Simulation summary

1. hexagonal ZrLa₃Sb₂As₃ [P6₃/mcm]: r2SCAN E_form -1.42 eV atom⁻¹
2. trigonal WOsLiO₆ [P321]: HSE06 E_form -1.64 eV atom⁻¹
3. rhombohedral SnPb₂Br₆ [R3̄m]: vdW-DF-cx E_form -0.83 eV atom⁻¹
4. monoclinic Cs₂AsF₅ [Cm]: r2SCAN E_form -2.68 eV atom⁻¹
5. Cs2SiF6 [Fm-3m]: r2SCAN E_form -3.43 eV atom⁻¹; vs observed: formation enthalpy -2801 kJ/mol, or -3.226 eV/atom (298 K)
6. monoclinic SnCoBr₅F [P2₁]: r2SCAN E_form -1.00 eV atom⁻¹
7. cubic ZnNaN [P2₁3]: r2SCAN E_form -0.11 eV atom⁻¹
8. trigonal Tl₂SbAsO₆ [P3̄1c]: r2SCAN E_form -1.31 eV atom⁻¹
9. hexagonal CuBaAs [P6₃/mmc]: PBEsol E_form -0.77 eV atom⁻¹
10. rhombohedral VOBr [R3̄m]: r2SCAN+rVV10 E_form -1.97 eV atom⁻¹
11. cubic AlBeNiSc [F4̄3m]: PBE E_form -0.42 eV atom⁻¹
12. CrRuCl6 [R3]: r2SCAN+U E_form -1.08 eV atom⁻¹